At the HSE06 on r2SCAN+rVV10 geometries level, cubic rocksalt (B1) AlN with beryllium and zirconium substituting 16.7% and 16.7% of the cations, respectively (stress-free, Al32Be8Zr8N48 SQS supercell, one configuration) (remark: not checked against measurements) shows a highest filled level relative to the wurtzite phase's (aligned at the anions) of 0.18 eV and a lowest empty level relative to the wurtzite phase's (aligned at the anions) of -0.28 eV. According to HSE06 on r2SCAN+rVV10 geometries, rock salt ZnO with Li on 4.17% of the cation sites and Y on 4.17% of the cation sites (stress-free, one quasi-random Zn44Li2Y2O48 cell) (remark: not checked against measurements) has a highest filled level relative to the wurtzite phase's (aligned at the anions) of -0.01 eV and a lowest empty level relative to the wurtzite phase's (aligned at the anions) of 0.28 eV. At the HSE06 on r2SCAN+rVV10 geometries level, Mg/Hf co-doped zinc-blende AlN (25% Mg and 25% Hf, as fractions of cation sites) (stress-free, Al24Mg12Hf12N48 SQS supercell, one configuration) (remark: not checked against measurements) shows a highest filled level relative to the wurtzite phase's (aligned at the anions) of 0.35 eV and a lowest empty level relative to the wurtzite phase's (aligned at the anions) of -1.08 eV. According to HSE06 on r2SCAN+rVV10 geometries, Na/Ga co-substituted ZnO in the layered hexagonal phase, kept flat, with cation-site fractions of 8.33% and 8.33%, respectively (stress-free, Zn40Na4Ga4O48 SQS supercell, one configuration) (remark: not checked against measurements) has a highest filled level relative to the wurtzite phase's (aligned at the anions) of -0.10 eV and a lowest empty level relative to the wurtzite phase's (aligned at the anions) of 0.09 eV. According to HSE06 on r2SCAN+rVV10 geometries, Mg/W co-doped zinc-blende AlN (12.5% Mg and 4.17% W, as fractions of cation sites) (stress-free, Al40Mg6W2N48 SQS supercell, one configuration) (remark: not checked against measurements) has a highest filled level relative to the wurtzite phase's (aligned at the anions) of 0.25 eV and a lowest empty level relative to the wurtzite phase's (aligned at the anions) of -0.12 eV. According to HSE06 on r2SCAN+rVV10 geometries, B/La co-doped zinc-blende AlN (4.17% B and 4.17% La, as fractions of cation sites) (stress-free, Al44B2La2N48 SQS supercell, one configuration) (remark: not checked against measurements) has a highest filled level relative to the wurtzite phase's (aligned at the anions) of 0.09 eV and a lowest empty level relative to the wurtzite phase's (aligned at the anions) of -0.75 eV.